We ran HSE06 on a Mg(Si)-P(C) pair in 4H-SiC (4H polytype, charge +1, spin 1, on the quasi-cubic site of C and the quasi-cubic site of Si, about Cs symmetry, nucleus: Mg with 4 C at 2.02 to 2.44 Å and 1 P at 2.36 Å, part of the defect, 2.11 Å from the atom with the most spin) and found that its ²⁵Mg nuclear quadrupole coupling constant is -13.5 MHz, its asymmetry of the EFG tensor is 0.11, its spin density integrated over the atom's Voronoi cell is 0.102 electrons, its net s-electron spin within the atom's projector augmented-wave sphere is 0.003 electrons, its atomic p spin population ρ_p (PAW sphere) is 0.028 electrons and its N_d↑ − N_d↓ in the atom's PAW sphere is 0.014 electrons.

We ran DD-PBE0 on HSE06 geometries on F on O's site next to a vacancy of Mg in MgO [Fm-3m] (charge +2, spin 3/2, about C2v symmetry, nucleus: Mg with 6 O at 2.00 to 2.25 Å, 2.25 Å from the atom with the most spin, mean of 2 alike) (remark: HSE06, which gave the structure, may spread the hole too far) and found that its ²⁵Mg nuclear quadrupole coupling constant is 6.79 MHz and its spin density integrated over the atom's Voronoi cell is 0.008 electrons.